Calculated properties

r²SCAN run on Ca2RhCuGa (Imm2), at 1.5 GPa finished: density of states within about 0.2 eV of the Fermi level = 0.474 states/eV per atom
evGW0@r²SCAN run on cristobalite-type boron arsenate, biaxial ε_∥ = +1.2%, (110) plane finished: calculated smallest direct gap = 8.851 eV